We ran r2SCAN+rVV10 on SiH2(NMe2)2 adsorbed on bare NiAl(110) (coverage 1.08 per nm², intact) and found that its surface distortion energy is 0.49 eV, its E_def(adsorbate) is 1.74 eV, its interaction energy of adsorbate and substrate frozen in their adsorbed geometries is -4.38 eV and its non-local van der Waals contribution to the adsorption energy is -0.65 eV.
We ran r2SCAN+rVV10 on ScCp3 adsorbed on α-cristobalite SiO2(101) with 4.9 single silanols per nm² (non-dissociative adsorption, θ = 0.61 nm⁻²) (remark: partly dissociated, with a bond stretched by over 18%) and found that its surface distortion energy is 0.32 eV, its E_def(adsorbate) is 0.74 eV, its interaction energy of adsorbate and substrate frozen in their adsorbed geometries is -2.27 eV and its non-local van der Waals contribution to the adsorption energy is -0.58 eV.
We ran r2SCAN+rVV10 on N2H4 adsorbate on a clean TiSi2(001) substrate (C54 phase) (non-dissociative adsorption, θ = 0.64 nm⁻²) (remark: the thin slab distorts; the surface is metastable, as it has a lower form) and found that its surface distortion energy is 0.06 eV, its E_def(adsorbate) is 0.12 eV, its interaction energy of adsorbate and substrate frozen in their adsorbed geometries is -1.67 eV, its non-local van der Waals contribution to the adsorption energy is -0.20 eV, its zero-point energy change upon adsorption (ΔZPE) is 0.06 eV and its highest harmonic ν̃ of the adsorbate is 3502 cm^-1.
We ran r2SCAN+rVV10 on SiCl2 on unpassivated, bare Ru(0001) (non-dissociative adsorption, θ = 0.99 nm⁻²) (remark: at best metastable, as a reacted form is lower in r2SCAN+rVV10) and found that its surface distortion energy is 0.12 eV, its E_def(adsorbate) is 0.11 eV, its interaction energy of adsorbate and substrate frozen in their adsorbed geometries is -4.10 eV, its non-local van der Waals contribution to the adsorption energy is -0.42 eV, its zero-point energy change upon adsorption (ΔZPE) is 0.04 eV and its highest harmonic ν̃ of the adsorbate is 573 cm^-1.
We ran r2SCAN+rVV10 on borazine adsorbed on hydroxylated α-Al2O3(0001), with 15.3 bridging OH per nm² (non-dissociative adsorption, θ = 0.73 nm⁻²) and found that its surface distortion energy is 0.02 eV, its E_def(adsorbate) is 0.01 eV, its interaction energy of adsorbate and substrate frozen in their adsorbed geometries is -0.58 eV and its non-local van der Waals contribution to the adsorption energy is -0.23 eV.
We ran r2SCAN+rVV10 on atomic O adsorbed on β-Si3N4(0001) with 6.0 F and 6.0 NH per nm² (coverage of 0.67 nm⁻²) (remark: a bond of the surface opens) and found that its surface distortion energy is 3.05 eV, its interaction energy of adsorbate and substrate frozen in their adsorbed geometries is -5.49 eV, its non-local van der Waals contribution to the adsorption energy is -0.11 eV, its zero-point energy change upon adsorption (ΔZPE) is 0.11 eV and its highest harmonic ν̃ of the adsorbate is 1089 cm^-1.
We ran r2SCAN+rVV10 on 3-hexyne adsorbed on bare θ-TaN(0001), ending in Ta (non-dissociative adsorption, θ = 1.12 nm⁻²) (remark: the surface is metastable, as it has a lower form) and found that its surface distortion energy is 0.21 eV, its E_def(adsorbate) is 3.44 eV, its interaction energy of adsorbate and substrate frozen in their adsorbed geometries is -9.54 eV and its non-local van der Waals contribution to the adsorption energy is -0.67 eV.
We ran r2SCAN+rVV10 on EtSH adsorbed on a free monolayer of h-BN (coverage 0.74 per nm², intact) and found that its surface distortion energy is 0.00 eV, its E_def(adsorbate) is 0.00 eV, its interaction energy of adsorbate and substrate frozen in their adsorbed geometries is -0.31 eV and its non-local van der Waals contribution to the adsorption energy is -0.19 eV.
We ran r2SCAN+rVV10 on SF6 adsorbed on F-terminated Si(100)-(2×1) with one F per dimer atom (non-dissociative adsorption, θ = 0.85 nm⁻²) (remark: at best metastable, as a reacted form is lower in r2SCAN+rVV10) and found that its surface distortion energy is 0.01 eV, its E_def(adsorbate) is 0.00 eV, its interaction energy of adsorbate and substrate frozen in their adsorbed geometries is -0.32 eV and its non-local van der Waals contribution to the adsorption energy is -0.22 eV.
We ran r2SCAN+rVV10 on CO adsorbate on a hydroxylated TiO2(001) anatase surface with a terminal OH coverage of 4.7 per nm² (non-dissociative adsorption, θ = 0.78 nm⁻²) (remark: the real surface's reconstruction is left out) and found that its surface distortion energy is 0.01 eV, its E_def(adsorbate) is 0.00 eV, its interaction energy of adsorbate and substrate frozen in their adsorbed geometries is -0.27 eV, its non-local van der Waals contribution to the adsorption energy is -0.08 eV, its zero-point energy change upon adsorption (ΔZPE) is 0.03 eV and its highest harmonic ν̃ of the adsorbate is 2221 cm^-1.
We ran r2SCAN+rVV10 on SiMe3(NMe2) adsorbed on bare RuAl(110) (non-dissociative adsorption, θ = 1.00 nm⁻²) and found that its surface distortion energy is 0.17 eV, its E_def(adsorbate) is 0.31 eV, its interaction energy of adsorbate and substrate frozen in their adsorbed geometries is -1.75 eV and its non-local van der Waals contribution to the adsorption energy is -0.64 eV.
We ran r2SCAN+rVV10 on SiMe2(NMe2)2 adsorbed on Mo(110), with half a layer of O in threefold hollows (2×1) (non-dissociative adsorption, θ = 0.89 nm⁻²) and found that its surface distortion energy is 0.50 eV, its E_def(adsorbate) is 2.28 eV, its interaction energy of adsorbate and substrate frozen in their adsorbed geometries is -3.96 eV and its non-local van der Waals contribution to the adsorption energy is -1.04 eV.